porous OSG low-k dielectric (SiCOH) with Si:CH3 = 3:2 (represented by Si₂₇C₁₈O₄₅H₅₄), reaction Si-CH3 + H2 → Si-H + CH4 of one molecule with one Si-CH3 bond, one site picked for a low-lying product, d(Si–C) = 1.83 Å, attacked Si bound to 3 O + 1 C, leaving C to 3 H + 1 Si, ∠Si–C–X = 110°, 110°, 111° | rev-vdW-DF2 on r2SCAN+rVV10 geometries (remark: barely checked against measurements; the glass is a bond-switching model; other bonds change too; probably about 0.2 eV too low, to judge by coupled cluster on molecules) | transition-state energy (relative to the free gas and the empty glass) 3.02 eV | activation barrier (from the molecule's lowest state beside the bond) 2.68 eV
YAlSi (Cmcm), structure optimized with r2SCAN, axes chosen so that b > c > a | PBEsol + Boltzmann transport with a constant relaxation time (remark: the same calculation in r2SCAN missed its lab check on Hall coefficients for a constant mean free path; the mean Hall coefficient's sign depends on the scattering that is assumed; so anisotropic that a polycrystal's value can lie far from the mean) | ordinary weak-field Hall coefficient at 295 K (negative if electron-like) (field along a) -3.19 ×10⁻¹⁰ m³/C | ordinary weak-field Hall coefficient at 295 K (negative if electron-like) (field along b) -3.32 ×10⁻¹⁰ m³/C | ordinary weak-field Hall coefficient at 295 K (negative if electron-like) (field along c) 4.03 ×10⁻¹⁰ m³/C | ordinary weak-field Hall coefficient at 295 K (negative if electron-like) (averaged over directions) -0.829 ×10⁻¹⁰ m³/C
TiSi₂ (Fddd), stoichiometric compound, lattice parameters in the order a < b < c | PBEsol + transition-state theory with r2SCAN vibrations (remark: the same calculation in r2SCAN missed its lab check on diffusion in compounds; leaves out a mechanism that could be faster; a lower path may exist) | Arrhenius activation energy at 300 °C of the net-transport (not tracer) diffusivity of Si (along b) 2.83 eV | log10 of the net-transport (not tracer) diffusivity of Si in cm²/s at 100 °C (along b) -39.1 | log10 of the net-transport (not tracer) diffusivity of Si in cm²/s at 300 °C (along b) -25.8 | log10 of the net-transport (not tracer) diffusivity of Si in cm²/s at 400 °C (along b) -22.1
rutile SnO2 (P42/mnm), vacancy on O's site, neutral, 1e20 defects/cm³, averaged over directions | PBEsol (partly with r2SCAN force constants) + T-matrix and Boltzmann transport (remark: the same calculation in r2SCAN missed its lab check; a lower structure may have been missed; this charge state may not be the stable one) | lattice thermal conductivity at 200 K 30.3 W/(m K) | lattice thermal conductivity at 400 K 17.5 W/(m K) | lattice thermal conductivity at 600 K 12.3 W/(m K)
1T-HfS2 (P-3m1), interstitial W | r2SCAN+rVV10 (remark: this charge state isn't settled) | Bader charge of the W atom (defect charge +4) 1.75 e | Bader charge of the W atom (defect charge +3) 1.56 e | Bader charge of the W atom (defect charge +2) 1.35 e | Bader charge of the W atom (defect charge 0) 1.11 e
the gas-phase dissociation GeF2I2⁻ → GeFI2⁻ + F | ωB97M-V//ωB97X-D3(BJ) (remark: not checked against measurements) | dissociation energy at 0 K 3.51 eV
wurtzite AlN with 16.7% Y on the cation sublattice, (0001) film, +2% biaxial strain, one Al₄₀Y₈N₄₈ SQS | DFT (PBEsol) (remark: not checked against measurements) | static permittivity perpendicular to c (at fixed strain) 10.01 | static permittivity along c (at fixed strain) 12.89
α-cristobalite SiO₂(101) surface with 4.9 single silanol groups per nm², band of the skeletal bend at Mo bonded to three N and O (mixed with the skeletal bend at C bonded to three C and N; the lower in wavenumber of 2 such; 2 modes per cell) at the reacting site after the step O-H* + Mo(NtBu)2(NMe2)2 → O-Mo(NtBu)2(NMe2)* + HNMe2, A_cell = 1.6 nm² | r2SCAN+rVV10 (remark: such values missed their lab check in r2SCAN+rVV10; the product may have lower forms; less sure, as it couples to atoms that were held) | harmonic wavenumber of the band's lowest mode 508 cm-1 | harmonic wavenumber of the band's highest mode 533 cm-1 | harmonic wavenumber (as seen by a field normal to the surface) 532 cm-1 | harmonic wavenumber (as seen by a field parallel to the surface) 518 cm-1
gas-phase reaction HfCl(OMe)3 → HfCl(OMe)2 + OMe | a collision-limit estimate on ωB97M(2)//PBE0-D3(BJ) (remark: not checked against measurements) | log10 of an upper bound on the high-pressure rate constant in s⁻¹ (200 °C) -35.4 | log10 of an upper bound on the high-pressure rate constant in s⁻¹ (300 °C) -25.8 | log10 of an upper bound on the high-pressure rate constant in s⁻¹ (400 °C) -19.0
gaseous CoCl2(PMe3), name: dichloro(trimethylphosphine)cobalt | PBE0-D3(BJ)//ωB97X-D3(BJ) (remark: not checked against measurements) | vertical ionization energy 8.51 eV | adiabatic ionization energy 8.00 eV | vertical electron affinity 1.36 eV | adiabatic electron affinity 1.62 eV | anion vertical detachment energy 1.95 eV
SnO₂ (P42/mnm) with a substitutional arsenic concentration of 1.7×10²¹ cm⁻³ (6.25% of the tin positions), periodic dopants in charge state q = 0, undoped lattice parameters from r2SCAN, w/o SOC | r2SCAN meta-GGA (remark: the same calculation in HSE06 missed its lab check) | computed change in the band gap on doping (between the host-like band edges) -0.502 eV
gaseous HfCl(NH3), name: amminechlorohafnium | ωB97M-V//ωB97X-D3(BJ) | ground-state spin multiplicity 2